{"compound": "N-decorated O vacancy near the interface of amorphous ZrO2 on amorphous SiO2", "system": "at a depth of 0.3 Å in amorphous ZrO2 from interface 1", "method": "HISS", "remark": "one site in one model; shallow levels aren't counted; the passivant doesn't stay bonded at the defect; the defect moves or rebonds away from this site; includes a wider rearrangement of the stack; a more oxidized form may be more stable; a charge that is stable in HSE06 wasn't tried in r2SCAN", "stable charge state at the VBM of amorphous ZrO2 [e]": 5, "stable charge state at the CBM of amorphous ZrO2 [e]": -1}
{"compound": "near-interface Al_Zr in an a-ZrO2/a-Al2O3 stack", "system": "within a-ZrO2, 1.3 Å beyond interface 1, first shell of 7 O", "method": "HISS", "remark": "one site in one model; shallow levels aren't counted", "stable charge state at the VBM of amorphous ZrO2 [e]": 2, "stable charge state at the CBM of amorphous ZrO2 [e]": -1}